* LaMn2BSi2 (space group P4/mmm, tetragonal), Ga-on-Si substitution, 1 in 8: r2SCAN highest spin magnetic moment among all atomic sites 1.112 μ_B